Calculated properties

rhombohedral CHf$_{2}$N (R-3m), biaxially strained by +2% in the (11-20) plane; PET-MAD-S 1.6 (machine-learned potential); strain energy 14.19 meV/atom; ⟨σ$_{∥}$⟩ (tension positive) 9.100 GPa
SiSn (R3m), +5.4% shear strain between [1-100] and [11-20]; GFN1-xTB (tight binding); strain energy 4.863 meV/atom; shearing stress (τ) 1.130 GPa
Sr2Hg4TlIn (R-3m), -3.6% uniaxial strain along [0001]; MACE-MPA-0 (machine-learned potential); strain energy 5.133 meV/atom; σ$_{uniaxial}$ (tensile > 0) -1.739 GPa
ε-FeSi (P213), -1% biaxial strain in the (111) plane; TPSS; strain energy 3.699 meV/atom; ⟨σ$_{∥}$⟩ (tension positive) -5.511 GPa
rhombohedral AlInO$_{3}$ (R3m), -3% (11-20) biaxial strain, out-of-plane dimension fixed; AM05; strain energy 28.11 meV/atom; ⟨σ$_{∥}$⟩ (tension positive) -14.46 GPa
ordered TlCl$_{0.5}$I$_{0.5}$, two-dimensional crystal, under an in-plane biaxial strain of +3%; PET-OMAD-S (machine-learned potential); strain energy 8.978 meV/atom; average in-plane stress (tensile positive) 0.804 N/m
PbSi9 (I-4), +5.4% shear strain between [110] and [001]; PET-OMAD-S (machine-learned potential); strain energy 10.63 meV/atom; shearing stress (τ) 2.924 GPa
monoclinic ordered Sn$_{0.4}$Si$_{0.6}$ (C2/m), strained +2.4% in shear between [001] and [010]; PET-MAD-S 1.6 (machine-learned potential); strain energy 1.888 meV/atom; shearing stress (τ) 1.032 GPa
orthorhombic Co$_{3}$Fe$_{4}$Ni (Cmmm), biaxially strained by -0.5% in the (001) plane; MEAM (force field); strain energy 0.761 meV/atom; ⟨σ$_{∥}$⟩ (tension positive) -2.119 GPa
monoclinic NbO$_{8}$Ti$_{2}$W (Cm), biaxially strained by -0.5% in the (001) plane; CHGNet 0.3.0 (machine-learned potential); strain energy 0.575 meV/atom; ⟨σ$_{∥}$⟩ (tension positive) -1.294 GPa
monoclinic IrSi$_{2}$Ti (P2$_{1}$/m), biaxially strained by +2% in the (001) plane; PET-MAD-S 1.6 (machine-learned potential); strain energy 7.255 meV/atom; ⟨σ$_{∥}$⟩ (tension positive) 4.087 GPa
Bi3SbSe3Te3 (Cm), +3% biaxial strain in the (001) plane; LDA; strain energy 9.684 meV/atom; ⟨σ$_{∥}$⟩ (tension positive) 1.642 GPa